First-principles data

We ran r²SCAN on Ag24 F48 Mg7 Sc1 [P-1] (remark: the magnetic order is undecided) and found that its maximum on-site magnetic moment is 0.54 μB, its saturation magnetisation μ_0M_s is 0.08 T, its magnitude of the spin polarisation P at the Fermi energy is 100 % and its energy advantage of parallel spin alignment over the best alternative arrangement is 1 meV per magnetic atom.

We ran r²SCAN on Ca3GaO [Pm-3m] and found that its maximum on-site magnetic moment is 0.22 μB, its saturation magnetisation μ_0M_s is 0.00 T, its magnitude of the spin polarisation P at the Fermi energy is 0.00 % and its energy advantage of parallel spin alignment over the best alternative arrangement is -12.4 meV per magnetic atom.

When Cu16 Mo7 O32 Os1 [P1] is calculated with HSEsol (remark: the magnetic order is undecided), the maximum on-site magnetic moment is 0.67 μB and the saturation magnetisation μ_0M_s is 0.03 T.

We ran HSE on Cu1 O5 Ti2 [C2/c] and found that its maximum on-site magnetic moment is 0.76 μB, its saturation magnetisation μ_0M_s is 0.00 T and its energy advantage of parallel spin alignment over the best alternative arrangement is -7 meV per magnetic atom.

We ran r2SCAN+rVV10 on Ge2 Mn1 Se4 [R-3m] and found that its maximum on-site magnetic moment is 3.85 μB, its saturation magnetisation μ_0M_s is 0.00 T, its magnitude of the spin polarisation P at the Fermi energy is 0.00 % and its energy advantage of parallel spin alignment over the best alternative arrangement is -45 meV per magnetic atom.

We ran r²SCAN on Fe2 Hf3 Si3 [Cmcm] and found that its maximum on-site magnetic moment is 1.86 μB, its saturation magnetisation μ_0M_s is 0.00 T, its magnitude of the spin polarisation P at the Fermi energy is 0.00 % and its energy advantage of parallel spin alignment over the best alternative arrangement is -17 meV per magnetic atom.

We ran r²SCAN on hexagonal MnNiGe and found that its maximum on-site magnetic moment is 3.76 μB, its saturation magnetisation μ_0M_s is 0.00 T, its magnitude of the spin polarisation P at the Fermi energy is 0.00 % and its energy advantage of parallel spin alignment over the best alternative arrangement is -17 meV per magnetic atom.

We ran r²SCAN on LaY2Ir [Pnma] (remark: the magnetic order is undecided) and found that its maximum on-site magnetic moment is 0.04 μB, its saturation magnetisation μ_0M_s is 0.03 T and its magnitude of the spin polarisation P at the Fermi energy is 13 %.